First-principles data

[DFT-r2SCAN] Ni3AuN (P63/mmc), (0001) surface, no spin: surface formation energy = 1.45 J m⁻²
[DFT-r2SCAN] tetragonal Nb₅Au₂ (I4/mmm, no. 139): shear modulus G = 32 GPa, tensile modulus = 92 GPa
[DFT-r2SCAN] rhombohedral NiPt₃Al₄ (R3, no. 146): total magnetic moment per atom = 0.00 μ_B/atom
[DFT-r2SCAN] V9Mn8Fe2 (R-3m), (0001) surface: surface formation energy = 2.58 J m⁻²
[DFT-r2SCAN] Ti19C16O4 (P-3m1): calculated energy gap = 0.00 eV
[DFT-r2SCAN] Zr4Ru3Si (Im-3m): V/N = 17.6 Å³/atom
[r²SCAN+rVV10] orthorhombic In₄GaAs₅ (Imm2, no. 44): bulk modulus K = 62 GPa
[DFT-r2SCAN] rhombohedral Ba₆MnNb₄O₁₈ (R3̄m, no. 166): formation energy from the elements = -3.09 eV/atom
[DFT-r2SCAN] Ru3OsGeSi3 (P21): density = 10.04 g/cm3, energy above the lowest-energy combination of other phases = 44 meV/atom, E_coh per atom = 6.08 eV/atom
[DFT-HSE06] monoclinic Ag₆Re₂O₈TeSe (P2₁, no. 4): calculated Eg^dir = 1.94 eV, calculated electronic band gap Eg with SOC included = 1.93 eV
[DFT-r2SCAN] rhombohedral Pd₂Te₃ (R3̄, no. 148): total magnetic moment per atom = 0.00 μ_B/atom
[DFT-r2SCAN] tetragonal Co₈Al₇ (I4/mmm, no. 139): bulk modulus K = 179 GPa